Within HSE06 on r²SCAN geometries, a Ga atom (bonded to 4 O; 3.03 Å from the defect) at interstitial H (charge -1; as H on metal; nearest metals Ga at 1.5 Å, Ga at 2.5 Å, In at 2.5 Å, Ga at 3.0 Å and Ga at 3.2 Å) in a-InGaO (In:Ga = 1:5) (remark: such values missed their lab check; a learned potential made the glass; usually not the lowest form at this charge; includes a lasting rearrangement of the glass) is found to have a C_Q(⁷¹Ga) of 18.2 MHz. the gas-phase oxidative addition Rh(C2H4)2(acac) + H2O → RhH(C2H4)2(acac)(OH) (acac: acetylacetonate) was studied in ωB97M-V//ωB97X-D3(BJ) (remark: this method missed its lab check on transition metals' reaction enthalpies), where its Δ_rH(298 K) equals 100.2 kJ mol⁻¹, its Δ_rG(100 °C, 1 bar) equals 147.7 kJ mol⁻¹, its Δ_rG(200 °C, 1 bar) equals 160.4 kJ mol⁻¹, its Δ_rG(300 °C, 1 bar) equals 172.9 kJ mol⁻¹ and its Δ_rG(400 °C, 1 bar) equals 185.3 kJ mol⁻¹.